DFT results

- CaNiGe2O6 (space group C2/c): r2SCAN+U electrons per atom (filled shells, Ni 3d) 8.2, band centre from the valence band top (filled shells, Ni 3d) -2.12 eV, electrons per atom (filled shells, Ge 4s) 0.5, band centre from the valence band top (filled shells, Ge 4s) -7.67 eV, electrons per atom (filled shells, Ge 4p) 1.0, band centre from the valence band top (filled shells, Ge 4p) -4.63 eV
- Ag3OsI2F6 (space group C2/m): r2SCAN energy of formation -1.35 eV per atom
- C6H12CaCoO12 (space group C2/c): r2SCAN+U+rVV10 shifted to the HSE06 gap refractive index at long wavelengths 1.61, electronic permittivity 2.61, refractive index at 589 nm 1.63, birefringence at long wavelengths 0.171, birefringence at 589 nm 0.183, Abbe number 53
- Pr2NiO4 (space group P4_2/ncm, #138): r2SCAN+U (remark: 4f moments left out) log moment slope with log volume 0.09, hydrostatic bulk modulus 139 GPa